Computed values

When orthorhombic ruthenium sesquisilicide in Pbcn (temperature: 300) is calculated with PBEsol, the phonon thermal conductivity κph in the best heat-conducting direction at 300 K (Boltzmann transport, PBEsol functional) is 4.22 W/m·K, the PBEsol-BTE mean phonon thermal conductivity at 300 K neglecting phonon-isotope scattering is 3.45 W/m·K, the PBEsol-BTE ratio of four-phonon to total scattering for heat-transporting modes at T = 300 K is 20.4 %, the MFP above which phonons contribute half of κL at 300 K from the Boltzmann transport equation with PBEsol is 31.2 nm, the phonon thermal conductivity in the a direction at 300 K from the BTE with PBEsol force constants is 2.80 W/m·K and the lattice thermal conductivity along the b axis at 300 K from the Boltzmann transport equation with PBEsol is 3.11 W/m·K. In experiments on Ru2Si3 (Pbcn), the thermal conductivity is 4 W/(m K) (300 K, lattice part).

When chalcopyrite zinc silicon arsenide (temperature: 300) is calculated with PBEsol, the phonon thermal conductivity κph in the best heat-conducting direction at 300 K (Boltzmann transport, PBEsol functional) is 20.03 W/m·K, the PBEsol-BTE mean phonon thermal conductivity at 300 K neglecting phonon-isotope scattering is 19.83 W/m·K, the PBEsol-BTE ratio of four-phonon to total scattering for heat-transporting modes at T = 300 K is 12.4 %, the MFP above which phonons contribute half of κL at 300 K from the Boltzmann transport equation with PBEsol is 279.3 nm, the phonon thermal conductivity in the a direction at 300 K from the BTE with PBEsol force constants is 20.03 W/m·K and the lattice thermal conductivity along the b axis at 300 K from the Boltzmann transport equation with PBEsol is 20.03 W/m·K. Experiment gives ZnSiAs2 (I-42d) a thermal conductivity of 0.14 W/(cm K) (300 K).

When monoclinic MoO₅P in Cc (temperature: 300) is calculated with PBEsol (remark: without scattering by spins), the phonon thermal conductivity κph in the best heat-conducting direction at 300 K (Boltzmann transport, PBEsol functional) is 6.06 W/m·K, the PBEsol-BTE mean phonon thermal conductivity at 300 K neglecting phonon-isotope scattering is 4.18 W/m·K, the phonon thermal conductivity in the a direction at 300 K from the BTE with PBEsol force constants is 5.98 W/m·K, the lattice thermal conductivity along the b axis at 300 K from the Boltzmann transport equation with PBEsol is 2.44 W/m·K and the phonon contribution to the thermal conductivity along c at 300 K (Peierls–Boltzmann equation, GGA-PBEsol) is 4.83 W/m·K.

We ran PBEsol on trigonal CrLaTeO₆ in P3̄1c (temperature: 300) (remark: without scattering by spins) and found that its phonon thermal conductivity κph in the best heat-conducting direction at 300 K (Boltzmann transport, PBEsol functional) is 7.17 W/m·K, its PBEsol-BTE mean phonon thermal conductivity at 300 K neglecting phonon-isotope scattering is 6.60 W/m·K, its phonon thermal conductivity in the a direction at 300 K from the BTE with PBEsol force constants is 7.17 W/m·K, its lattice thermal conductivity along the b axis at 300 K from the Boltzmann transport equation with PBEsol is 7.17 W/m·K and its phonon contribution to the thermal conductivity along c at 300 K (Peierls–Boltzmann equation, GGA-PBEsol) is 5.35 W/m·K.

When tetragonal SnHgRb₂Te₄ in I4̄2m (temperature: 300) is calculated with PBEsol, the phonon thermal conductivity κph in the best heat-conducting direction at 300 K (Boltzmann transport, PBEsol functional) is 0.83 W/m·K, the PBEsol-BTE mean phonon thermal conductivity at 300 K neglecting phonon-isotope scattering is 0.55 W/m·K, the PBEsol-BTE ratio of four-phonon to total scattering for heat-transporting modes at T = 300 K is 14.8 %, the MFP above which phonons contribute half of κL at 300 K from the Boltzmann transport equation with PBEsol is 8.6 nm, the phonon thermal conductivity in the a direction at 300 K from the BTE with PBEsol force constants is 0.41 W/m·K and the lattice thermal conductivity along the b axis at 300 K from the Boltzmann transport equation with PBEsol is 0.41 W/m·K.

When trigonal Na₆OTe₂ in P3̄m1 (temperature: 300, grain: 20) is calculated with PBEsol, the phonon thermal conductivity κph in the best heat-conducting direction at 300 K (Boltzmann transport, PBEsol functional) is 1.11 W/m·K, the PBEsol-BTE mean phonon thermal conductivity at 300 K neglecting phonon-isotope scattering is 0.98 W/m·K, the PBEsol-BTE ratio of four-phonon to total scattering for heat-transporting modes at T = 300 K is 18.7 %, the MFP above which phonons contribute half of κL at 300 K from the Boltzmann transport equation with PBEsol is 6.8 nm, the phonon thermal conductivity in the a direction at 300 K from the BTE with PBEsol force constants is 0.91 W/m·K and the lattice thermal conductivity along the b axis at 300 K from the Boltzmann transport equation with PBEsol is 0.91 W/m·K.

When half-Heusler yttrium platinum antimonide (temperature: 300) is calculated with PBEsol, the phonon thermal conductivity κph in the best heat-conducting direction at 300 K (Boltzmann transport, PBEsol functional) is 5.38 W/m·K, the PBEsol-BTE mean phonon thermal conductivity at 300 K neglecting phonon-isotope scattering is 5.40 W/m·K, the PBEsol-BTE ratio of four-phonon to total scattering for heat-transporting modes at T = 300 K is 6.5 %, the MFP above which phonons contribute half of κL at 300 K from the Boltzmann transport equation with PBEsol is 39.9 nm, the phonon thermal conductivity in the a direction at 300 K from the BTE with PBEsol force constants is 5.38 W/m·K and the lattice thermal conductivity along the b axis at 300 K from the Boltzmann transport equation with PBEsol is 5.38 W/m·K.

We ran PBEsol on Hg3CdTe4 in P-43m (temperature: 300) (remark: without scattering by electrons) and found that its phonon thermal conductivity κph in the best heat-conducting direction at 300 K (Boltzmann transport, PBEsol functional) is 1.28 W/m·K, its PBEsol-BTE mean phonon thermal conductivity at 300 K neglecting phonon-isotope scattering is 1.29 W/m·K, its phonon thermal conductivity in the a direction at 300 K from the BTE with PBEsol force constants is 1.28 W/m·K, its lattice thermal conductivity along the b axis at 300 K from the Boltzmann transport equation with PBEsol is 1.28 W/m·K and its phonon contribution to the thermal conductivity along c at 300 K (Peierls–Boltzmann equation, GGA-PBEsol) is 1.28 W/m·K.

We ran PBEsol on orthorhombic Sn₃RbAs₃ in Pnma (temperature: 300) and found that its phonon thermal conductivity κph in the best heat-conducting direction at 300 K (Boltzmann transport, PBEsol functional) is 2.34 W/m·K, its PBEsol-BTE mean phonon thermal conductivity at 300 K neglecting phonon-isotope scattering is 1.12 W/m·K, its PBEsol-BTE ratio of four-phonon to total scattering for heat-transporting modes at T = 300 K is 14.4 %, its MFP above which phonons contribute half of κL at 300 K from the Boltzmann transport equation with PBEsol is 11.5 nm, its phonon thermal conductivity in the a direction at 300 K from the BTE with PBEsol force constants is 0.65 W/m·K and its lattice thermal conductivity along the b axis at 300 K from the Boltzmann transport equation with PBEsol is 2.34 W/m·K.

We ran PBEsol on orthorhombic CdCa₃O₄ in Pmmn (temperature: 300) and found that its phonon thermal conductivity κph in the best heat-conducting direction at 300 K (Boltzmann transport, PBEsol functional) is 21.65 W/m·K, its PBEsol-BTE mean phonon thermal conductivity at 300 K neglecting phonon-isotope scattering is 13.00 W/m·K, its PBEsol-BTE ratio of four-phonon to total scattering for heat-transporting modes at T = 300 K is 7.4 %, its MFP above which phonons contribute half of κL at 300 K from the Boltzmann transport equation with PBEsol is 116.3 nm, its phonon thermal conductivity in the a direction at 300 K from the BTE with PBEsol force constants is 21.65 W/m·K and its lattice thermal conductivity along the b axis at 300 K from the Boltzmann transport equation with PBEsol is 9.01 W/m·K.

We ran PBEsol on tetragonal Ga₄MnZnSe₈ in P4̄ (temperature: 300) (remark: without scattering by spins) and found that its phonon thermal conductivity κph in the best heat-conducting direction at 300 K (Boltzmann transport, PBEsol functional) is 6.27 W/m·K, its PBEsol-BTE mean phonon thermal conductivity at 300 K neglecting phonon-isotope scattering is 5.41 W/m·K, its phonon thermal conductivity in the a direction at 300 K from the BTE with PBEsol force constants is 4.81 W/m·K, its lattice thermal conductivity along the b axis at 300 K from the Boltzmann transport equation with PBEsol is 4.81 W/m·K and its phonon contribution to the thermal conductivity along c at 300 K (Peierls–Boltzmann equation, GGA-PBEsol) is 6.27 W/m·K.

When chalcopyrite magnesium silicon arsenide (temperature: 300) is calculated with PBEsol, the phonon thermal conductivity κph in the best heat-conducting direction at 300 K (Boltzmann transport, PBEsol functional) is 11.69 W/m·K, the PBEsol-BTE mean phonon thermal conductivity at 300 K neglecting phonon-isotope scattering is 11.52 W/m·K, the PBEsol-BTE ratio of four-phonon to total scattering for heat-transporting modes at T = 300 K is 12.9 %, the MFP above which phonons contribute half of κL at 300 K from the Boltzmann transport equation with PBEsol is 128.5 nm, the phonon thermal conductivity in the a direction at 300 K from the BTE with PBEsol force constants is 11.69 W/m·K and the lattice thermal conductivity along the b axis at 300 K from the Boltzmann transport equation with PBEsol is 11.69 W/m·K.

When orthorhombic SnBaS₃ in Pnma (temperature: 300) is calculated with PBEsol, the phonon thermal conductivity κph in the best heat-conducting direction at 300 K (Boltzmann transport, PBEsol functional) is 3.47 W/m·K, the PBEsol-BTE mean phonon thermal conductivity at 300 K neglecting phonon-isotope scattering is 2.45 W/m·K, the PBEsol-BTE ratio of four-phonon to total scattering for heat-transporting modes at T = 300 K is 5.0 %, the MFP above which phonons contribute half of κL at 300 K from the Boltzmann transport equation with PBEsol is 26.4 nm, the phonon thermal conductivity in the a direction at 300 K from the BTE with PBEsol force constants is 1.86 W/m·K and the lattice thermal conductivity along the b axis at 300 K from the Boltzmann transport equation with PBEsol is 3.47 W/m·K.

We ran PBEsol on rhombohedral GaZnPS in R3m (temperature: 300) and found that its phonon thermal conductivity κph in the best heat-conducting direction at 300 K (Boltzmann transport, PBEsol functional) is 35.52 W/m·K, its PBEsol-BTE mean phonon thermal conductivity at 300 K neglecting phonon-isotope scattering is 35.19 W/m·K, its PBEsol-BTE ratio of four-phonon to total scattering for heat-transporting modes at T = 300 K is 13.5 %, its MFP above which phonons contribute half of κL at 300 K from the Boltzmann transport equation with PBEsol is 474.7 nm, its phonon thermal conductivity in the a direction at 300 K from the BTE with PBEsol force constants is 32.55 W/m·K and its lattice thermal conductivity along the b axis at 300 K from the Boltzmann transport equation with PBEsol is 32.55 W/m·K.

When tetragonal copper zinc tin sulfide in I4̄ (temperature: 300, grain: 20) is calculated with PBEsol, the phonon thermal conductivity κph in the best heat-conducting direction at 300 K (Boltzmann transport, PBEsol functional) is 12.39 W/m·K, the PBEsol-BTE mean phonon thermal conductivity at 300 K neglecting phonon-isotope scattering is 12.43 W/m·K, the PBEsol-BTE ratio of four-phonon to total scattering for heat-transporting modes at T = 300 K is 20.9 %, the MFP above which phonons contribute half of κL at 300 K from the Boltzmann transport equation with PBEsol is 213.6 nm, the phonon thermal conductivity in the a direction at 300 K from the BTE with PBEsol force constants is 12.13 W/m·K and the lattice thermal conductivity along the b axis at 300 K from the Boltzmann transport equation with PBEsol is 12.13 W/m·K. In the lab, it shows a thermal conductivity of 4.72 W/(m K) (300 K).

We ran PBEsol on chrysoberyl-type beryllium chromite (temperature: 300) (remark: without scattering by spins) and found that its phonon thermal conductivity κph in the best heat-conducting direction at 300 K (Boltzmann transport, PBEsol functional) is 39.01 W/m·K, its PBEsol-BTE mean phonon thermal conductivity at 300 K neglecting phonon-isotope scattering is 34.70 W/m·K, its phonon thermal conductivity in the a direction at 300 K from the BTE with PBEsol force constants is 32.32 W/m·K, its lattice thermal conductivity along the b axis at 300 K from the Boltzmann transport equation with PBEsol is 31.42 W/m·K and its phonon contribution to the thermal conductivity along c at 300 K (Peierls–Boltzmann equation, GGA-PBEsol) is 39.01 W/m·K.

We ran PBEsol on CdSiP2 in I-42d (temperature: 300, grain: 20) and found that its phonon thermal conductivity κph in the best heat-conducting direction at 300 K (Boltzmann transport, PBEsol functional) is 12.37 W/m·K, its PBEsol-BTE mean phonon thermal conductivity at 300 K neglecting phonon-isotope scattering is 12.30 W/m·K, its PBEsol-BTE ratio of four-phonon to total scattering for heat-transporting modes at T = 300 K is 13.2 %, its MFP above which phonons contribute half of κL at 300 K from the Boltzmann transport equation with PBEsol is 352.9 nm, its phonon thermal conductivity in the a direction at 300 K from the BTE with PBEsol force constants is 12.37 W/m·K and its lattice thermal conductivity along the b axis at 300 K from the Boltzmann transport equation with PBEsol is 12.37 W/m·K. As measured, CdSiP2 (I-42d) has a thermal conductivity of 13.6 W/(m K) (chalcopyrite, single crystal).

We ran PBEsol on orthorhombic ZnBaCl₄ in Pbcn (temperature: 300) and found that its phonon thermal conductivity κph in the best heat-conducting direction at 300 K (Boltzmann transport, PBEsol functional) is 0.85 W/m·K, its PBEsol-BTE mean phonon thermal conductivity at 300 K neglecting phonon-isotope scattering is 0.69 W/m·K, its PBEsol-BTE ratio of four-phonon to total scattering for heat-transporting modes at T = 300 K is 20.0 %, its MFP above which phonons contribute half of κL at 300 K from the Boltzmann transport equation with PBEsol is 13.5 nm, its phonon thermal conductivity in the a direction at 300 K from the BTE with PBEsol force constants is 0.85 W/m·K and its lattice thermal conductivity along the b axis at 300 K from the Boltzmann transport equation with PBEsol is 0.65 W/m·K.

When monoclinic Sn₅Te₆ in C2/m (temperature: 300) is calculated with PBEsol (remark: without scattering by electrons; metallic, and in good metals electrons carry most of the heat; the lattice part leaves out scattering by electrons, so may be too high), the phonon thermal conductivity κph in the best heat-conducting direction at 300 K (Boltzmann transport, PBEsol functional) is 2.10 W/m·K, the PBEsol-BTE mean phonon thermal conductivity at 300 K neglecting phonon-isotope scattering is 1.50 W/m·K, the phonon thermal conductivity in the a direction at 300 K from the BTE with PBEsol force constants is 1.71 W/m·K, the lattice thermal conductivity along the b axis at 300 K from the Boltzmann transport equation with PBEsol is 1.27 W/m·K and the phonon contribution to the thermal conductivity along c at 300 K (Peierls–Boltzmann equation, GGA-PBEsol) is 1.81 W/m·K.

When zinc-blende BeSe in F-43m (temperature: 300) is calculated with PBEsol, the phonon thermal conductivity κph in the best heat-conducting direction at 300 K (Boltzmann transport, PBEsol functional) is 110.18 W/m·K, the PBEsol-BTE mean phonon thermal conductivity at 300 K neglecting phonon-isotope scattering is 266.29 W/m·K, the PBEsol-BTE ratio of four-phonon to total scattering for heat-transporting modes at T = 300 K is 9.3 %, the MFP above which phonons contribute half of κL at 300 K from the Boltzmann transport equation with PBEsol is 151.9 nm, the phonon thermal conductivity in the a direction at 300 K from the BTE with PBEsol force constants is 110.18 W/m·K and the lattice thermal conductivity along the b axis at 300 K from the Boltzmann transport equation with PBEsol is 110.18 W/m·K.

When tetragonal ordered Ga₀.₅Al₀.₅P in P4̄m2 (temperature: 300, grain: 20) is calculated with PBEsol, the phonon thermal conductivity κph in the best heat-conducting direction at 300 K (Boltzmann transport, PBEsol functional) is 49.41 W/m·K, the PBEsol-BTE mean phonon thermal conductivity at 300 K neglecting phonon-isotope scattering is 47.17 W/m·K, the PBEsol-BTE ratio of four-phonon to total scattering for heat-transporting modes at T = 300 K is 7.1 %, the MFP above which phonons contribute half of κL at 300 K from the Boltzmann transport equation with PBEsol is 484.7 nm, the phonon thermal conductivity in the a direction at 300 K from the BTE with PBEsol force constants is 49.41 W/m·K and the lattice thermal conductivity along the b axis at 300 K from the Boltzmann transport equation with PBEsol is 49.41 W/m·K.

When tetragonal AlAg₂BSe₄ in I4̄ (temperature: 300) is calculated with PBEsol, the phonon thermal conductivity κph in the best heat-conducting direction at 300 K (Boltzmann transport, PBEsol functional) is 0.83 W/m·K, the PBEsol-BTE mean phonon thermal conductivity at 300 K neglecting phonon-isotope scattering is 0.76 W/m·K, the PBEsol-BTE ratio of four-phonon to total scattering for heat-transporting modes at T = 300 K is 25.0 %, the MFP above which phonons contribute half of κL at 300 K from the Boltzmann transport equation with PBEsol is 4.3 nm, the phonon thermal conductivity in the a direction at 300 K from the BTE with PBEsol force constants is 0.83 W/m·K and the lattice thermal conductivity along the b axis at 300 K from the Boltzmann transport equation with PBEsol is 0.83 W/m·K.

When rhombohedral Ca₃GeN₃ in R3̄ (temperature: 300) is calculated with PBEsol, the phonon thermal conductivity κph in the best heat-conducting direction at 300 K (Boltzmann transport, PBEsol functional) is 6.34 W/m·K, the PBEsol-BTE mean phonon thermal conductivity at 300 K neglecting phonon-isotope scattering is 6.22 W/m·K, the PBEsol-BTE ratio of four-phonon to total scattering for heat-transporting modes at T = 300 K is 4.4 %, the MFP above which phonons contribute half of κL at 300 K from the Boltzmann transport equation with PBEsol is 50.0 nm, the phonon thermal conductivity in the a direction at 300 K from the BTE with PBEsol force constants is 6.34 W/m·K and the lattice thermal conductivity along the b axis at 300 K from the Boltzmann transport equation with PBEsol is 6.34 W/m·K.

When ZrSiO4 in I41/amd (temperature: 300, grain: 20) is calculated with PBEsol, the phonon thermal conductivity κph in the best heat-conducting direction at 300 K (Boltzmann transport, PBEsol functional) is 23.17 W/m·K, the PBEsol-BTE mean phonon thermal conductivity at 300 K neglecting phonon-isotope scattering is 20.91 W/m·K, the PBEsol-BTE ratio of four-phonon to total scattering for heat-transporting modes at T = 300 K is 4.0 %, the MFP above which phonons contribute half of κL at 300 K from the Boltzmann transport equation with PBEsol is 51.5 nm, the phonon thermal conductivity in the a direction at 300 K from the BTE with PBEsol force constants is 19.23 W/m·K and the lattice thermal conductivity along the b axis at 300 K from the Boltzmann transport equation with PBEsol is 19.23 W/m·K. Experimentally, it has a thermal conductivity of 0.0401 W/(cm K) (zircon, single crystal, in the basal plane, 318.7 K, natural crystal with some impurity).